We ran r2SCAN on an O atom (bonded to 1 In, 1 Ga and 2 Zn; 2.90 Å from the defect) at an O vacancy holding one H (charge -1; as H on metal; the missing O was bonded to 1 Ga and 3 Zn; nearest metals Zn at 2.0 Å, Ga at 2.2 Å, Zn at 2.5 Å, Zn at 2.5 Å and Zn at 2.7 Å) in underdense amorphous InGaZnO₄ of density 5.53 g/cm³ (remark: not checked against measurements; a learned potential made the glass; it may ionize in a larger cell; metals trap two of the electrons, and in HSE06 such forms are almost never as stable as charge +1; without the cell's charged background, about 0.2 eV higher per unit of positive charge; with the core hole its sign may differ) and found that its initial-state O 1s binding-energy shift (relative to its element's mean in the defect-free film) is 0.37 eV and its initial-state O 1s binding-energy shift (relative to the same atom without the defect) is -0.39 eV.